With PET-OMat-S (machine-learned potential), we obtain for GaIn2S4 (P21/m) (remark: doubtful: it includes the strain energy of another functional's geometry) an In3S4–Ga3S4 mixing energy (R-3m endmembers as reference) of 11.53 meV/atom.